Computed values

rVV10 predicts that TaHf$_{3}$S$_{6}$Se$_{2}$ in C2/m, no. 12 has an energy of formation of -1.43 eV/atom.